Compound, Space group, Method, Shortest bond length from Hg to its first coordination sphere [Å], Maximum distance from Hg to its first-shell neighbors [Å]
Cd₄HgZnS₆, No. 8, DFT-PBE, 2.577, 2.583
HgAlGaS₄, No. 3, DFT-PBEsol, 2.540, 2.543
HgZnS2, Cm, DFT-r2SCAN, 2.513, 2.560
Hg₅SeTe₄, No. 8, DFT-PBEsol, 2.666, 2.828